Computed values

NaCrTe2 (Fd-3m, cubic) by GGA-PBE => computed least direct gap 0.60 eV
LaFeSbO6 (P1) by r2SCAN meta-GGA => volume 13 Å³ per atom
Mo4SiP3 (P-6m2, hexagonal) by r2SCAN meta-GGA => net magnetic moment 0.0 μB per atom
K2Mn3O4 (Ibam, orthorhombic) by r2SCAN+rVV10 => net magnetic moment 0.0 μB per atom